Computed values

We ran PBEsol on PbZrO$_3$ [#167] (at the lattice parameters of BaZrO$_3$) (remark: doubtful: two programs disagree under PBEsol) and found that its calculated smallest direct gap is 2.668 eV.
When Li$_2$CuBi [#216] is calculated with PET-OMat-S (machine-learned potential), the formation energy is -0.27 eV per atom.
When Ga3Al2N4P [Cm] is calculated with r²SCAN, the hole mass (harmonic mean over directions) is 0.389 m_e.
We ran LDA on BaCu$_4$As$_2$ [#65] and found that its density of states within about 0.2 eV of the Fermi level is 0.379 states/eV per atom.
We ran HSE06 on SiGe [Cm] (at 3 GPa) and found that its calculated smallest direct gap is 1.513 eV.
We ran PBEsol on ordered In$_{0.75}$Ga$_{0.25}$Sb [#115] and found that its lowest optical phonon at the zone centre (negative if imaginary) is 34.71 cm⁻¹.
When BaSr3Pd [Pm-3m] is calculated with PBEsol, the resistivity at 300 K is 28.1 μΩ cm.
When BeHgGeTe4 [I-4] is calculated with mBEEF, the formation energy is -0.22 eV per atom.